First-principles data

Crystal, Space group, Case, Theory, Remark, Result
quartz (SiO2), "P3221, trigonal", "defect pair of a silicon vacancy and an oxygen vacancy, charge -1, spin 1/2, about C1 symmetry, nucleus: O with 1 Si at 1.59 Å, with the most spin", r2SCAN on HSE06 geometries, in a test radical the isotropic part was over 25% off the all-electron value, ¹⁷O A_iso -84.8 MHz; ¹⁷O axial hyperfine parameter b with A∥ = a + 2b -74.0 MHz
monoclinic HfO2, "P21/c, monoclinic", "indium replacing hafnium, charge +1, spin 1, about C1 symmetry, nucleus: O with 2 Hf at 2.07 to 2.10 Å, 1 O at 2.32 Å and 1 In at 2.50 Å, 2.98 Å from the atom with the most spin", HSE, "a lower, rearranged state exists", ¹⁷O A_iso -24.6 MHz; ¹⁷O axial hyperfine parameter b with A∥ = a + 2b -47.6 MHz; quadrupolar coupling constant χ of oxygen-17 -11.3 MHz; asymmetry parameter of the electric-field-gradient (EFG) tensor 0.31; Voronoi spin population of the atom 0.611 electrons; integrated s spin density inside the atomic PAW sphere 0.010 electrons